Simulation summary

According to GFN1-xTB (tight binding), Ga5NAs4 (space group Imm2) (remark: without LO-TO splitting) has a highest Γ-point phonon frequency of 391 1/cm. At the PBE+U level, Li₄TiV₃O₈ (space group No. 2) shows a formation energy per atom of -2.63 eV/atom.